Computed values

formula; space group; case; method; remark; result
monoclinic hafnium oxide; -; F_{O}–N_{i} complex; HSE06; F_O–N_i can rearrange into a lower defect; "μ_spin(q = +4) 0 μB; μ_spin(q = +3) 1 μB; μ_spin(q = +2) 0 μB; μ_spin(q = 0) 0 μB"
alpha-Al2O3; R-3c; Mg on Al's site next to interstitial H; HSE06; -; "μ_spin(q = +2) 2 μB; μ_spin(q = 0) 0 μB; μ_spin(q = -2) 0 μB"
α-quartz silica; No. 154; B_{Si}–F_{O} complex; HSE06; -; μ_spin(q = 0) 0 μB
silicon (Si); -; Pt_{Si}–Si_{i} complex; HSE06; Pt_Si–Si_i(0) has rearranged away from the named sites; μ_spin(q = 0) 0 μB
cubic diamond (carbon); -; N_{C}–C_{i} complex; HSE06; -; "μ_spin(q = +1) 0 μB; μ_spin(q = 0) 1 μB; μ_spin(q = -1) 0 μB"
4H-SiC; P63mc; Ga on Si's site next to Si on C's site; HSE06; "Ga_Si–Si_C(+5) can rearrange into a lower defect; Ga_Si–Si_C(+5) may not be converged; Ga_Si–Si_C can rearrange into a lower defect"; μ_spin(q = +5) 0 μB
HZO (HfZrO4); No. 7; Sc_{Hf}–Ta_{Hf} complex, an ordered alloy; HSE06; -; "μ_spin(q = +1) 1 μB; μ_spin(q = 0) 0 μB; μ_spin(q = -1) 1 μB"
magnesium oxide (MgO); -; B_{Mg}–Na_{Mg} complex; HSE06; -; "μ_spin(q = +1) 1 μB; μ_spin(q = 0) 0 μB; μ_spin(q = -1) 1 μB; μ_spin(q = -2) 0 μB"
gallium arsenide (GaAs); -; O_{As}–Vac_{As} complex; HSE06; "the host may rearrange around O_As–v_As(0); O_As–v_As can rearrange into a lower defect"; μ_spin(q = 0) 0 μB
IGZO (InGaZnO4); No. 10; Al_{Ga}–Al_{Zn} complex, an ordered alloy; HSE06; -; μ_spin(q = +1) 0 μB
CuAu-I ordered InGaAs2; P-4m2; vacancy of As next to a vacancy of Ga, an ordered alloy; HSE06; -; "μ_spin(q = 0) 0 μB; μ_spin(q = -2) 0 μB"
wurtzite GaN; P63mc; F on N's site next to Sn on Ga's site; HSE06; -; "μ_spin(q = +3) 0 μB; μ_spin(q = +1) 0 μB"